Q: What does CCSD(T)//ωB97X-D3(BJ) give for gaseous BH2Ph (name: phenylborane) (remark: not checked against measurements)?
A: The first vertical ionization energy is 9.55 eV, the first adiabatic ionization energy is 9.30 eV, the vertical EA is 0.30 eV, the electron affinity E(optimized neutral) − E(optimized anion) is 0.46 eV and the VDE of the anion is 0.46 eV.

Task: estimate the ωB97M-V//ωB97X-D3(BJ) result for gaseous BMeF2 (name: difluoro(methyl)borane).
Answer: first vertical ionization energy 13.08 eV